Computed values

Compound  Symmetry  System  Functional  Mean Hf 4f7/2 core-level shift due to screening [eV]
Hf<sub>3</sub>O<sub>4</sub>H<sub>4</sub>  P2<sub>1</sub>/m  element: Hf  r2SCAN  0.92